At the r2SCAN level, the (0001) face of Zr$_{5}$As$_{2}$Te$_{4}$ (space group R$\bar{3}$m, No. 166) (remark: on (0001), O nearest to Zr, H to Te) shows a dissociative adsorption barrier of gas-phase H$_{2}$O (r2SCAN) of 3.09 eV.